DFT results

r²SCAN+rVV10 predicts that K2Si2O5·10H2O (#5) has a density ρ of 2.05 g/cc, a ΔE vs. competing phases of 11 meV/atom and a cohesive energy E_c of 4.05 eV per atom.
DFT (r2SCAN) predicts that intermetallic LiMn2In (#216) has a density ρ of 5.87 g/cc, a ΔE vs. competing phases of 41 meV/atom, a cohesive energy E_c of 2.75 eV per atom and an electronic density of states at the Fermi level N(E_F) of 0.37 per eV per atom.
DFT (r2SCAN) predicts that Li2Sc3P3S (#160) has a density ρ of 2.88 g/cc, a ΔE vs. competing phases of 36 meV/atom and an electronic density of states at the Fermi level N(E_F) of 0.10 per eV per atom.
DFT (r2SCAN) predicts that VCrGe2 (vanadium chromium germanide) (#225) (ISPIN = 1) has a density ρ of 7.66 g/cc, a cohesive energy E_c of 3.69 eV per atom and an electronic density of states at the Fermi level N(E_F) of 0.941 per eV per atom.
DFT (r2SCAN) gives TiVN2 (titanium vanadium nitride) (#194) a density ρ of 5.77 g/cc, a ΔE vs. competing phases of 125 meV/atom, a cohesive energy E_c of 6.26 eV per atom and an electronic density of states at the Fermi level N(E_F) of 0.65 per eV per atom.
DFT (r2SCAN) predicts that Lu2B4O9 (#5) has a density ρ of 4.31 g/cc, a ΔE vs. competing phases of 114 meV/atom and a cohesive energy E_c of 6.86 eV per atom.
r²SCAN+rVV10 gives NaBiO2 (sodium bismuth oxide) (#9) a density ρ of 7.23 g/cc, a ΔE vs. competing phases of 33 meV/atom and a cohesive energy E_c of 3.82 eV per atom.
DFT (r2SCAN) gives Sr2YBiSe5 (strontium yttrium bismuth selenide) (#123) a density ρ of 5.27 g/cc, a ΔE vs. competing phases of 261 meV/atom, a cohesive energy E_c of 4.05 eV per atom and an electronic density of states at the Fermi level N(E_F) of 0.12 per eV per atom.
DFT (r2SCAN) predicts that Hf2GeN4 (#51) has a density ρ of 9.47 g/cc, a ΔE vs. competing phases of 0 meV/atom, a cohesive energy E_c of 6.41 eV per atom and an electronic density of states at the Fermi level N(E_F) of 0.08 per eV per atom.
DFT (r2SCAN) gives Mo4C (molybdenum carbide) (#10) a density ρ of 9.46 g/cc, a ΔE vs. competing phases of 217 meV/atom, a cohesive energy E_c of 5.89 eV per atom and an electronic density of states at the Fermi level N(E_F) of 0.70 per eV per atom.
DFT (r2SCAN) gives AgAlO2 (silver aluminum oxide) (#191) a density ρ of 4.43 g/cc and a cohesive energy E_c of 5.04 eV per atom.
r²SCAN+rVV10 predicts that Ge2Te (#40) has a density ρ of 5.72 g/cc, a ΔE vs. competing phases of 55 meV/atom, a cohesive energy E_c of 3.53 eV per atom and an electronic density of states at the Fermi level N(E_F) of 0.07 per eV per atom.